Computed values

BiCuO$_{2}$ (space group R$\bar{3}$m) by RPA@r2SCAN (remark: doubtful: it includes the strain energy of another functional's geometry) → E$_{form}$ -0.92 eV atom⁻¹
Ru$_{2}$N (space group I4$_{1}$/amd) by MACE-MPA-0 (machine-learned potential) → E$_{form}$ 0.55 eV atom⁻¹
Nb$_{4}$W$_{2}$Mo$_{3}$ (space group P$\bar{3}$m1) by PBEsol → E$_{form}$ -0.09 eV atom⁻¹
As2OS2 (space group P4/nmm) by r²SCAN (remark: doubtful: it includes the strain energy of another functional's geometry) → E$_{form}$ -0.26 eV atom⁻¹
Rb$_{3}$CrH$_{6}$ (space group Fm$\bar{3}$m) by r²SCAN → E$_{form}$ -0.28 eV atom⁻¹
Pb$_{3}$Ge$_{12}$Si (space group R3m) by optPBE-vdW (remark: doubtful: it includes the strain energy of another functional's geometry) → E$_{form}$ 0.18 eV atom⁻¹
Ba$_{4}$Co (space group Pm$\bar{3}$m) by HSE06 → E$_{form}$ 0.40 eV atom⁻¹
AgCu2Cl4 (space group P-42m) by LAK (remark: doubtful: it includes the strain energy of another functional's geometry) → E$_{form}$ -0.83 eV atom⁻¹